Simulation summary

* tetragonal HfGeO₄ (I4₁/a): DFT-PBEsol a-axis lattice constant 4.843 Å, lattice parameter c 10.44 Å, D_calc 8.551 g/cc, average distance from each atom to its closest neighbor 1.836 Å, minimum first-shell distance around Ge 1.780 Å, distance from Ge to its farthest first-shell neighbor 1.780 Å [experimental value: a = 4.849 Å (scheelite, X-ray diffraction)]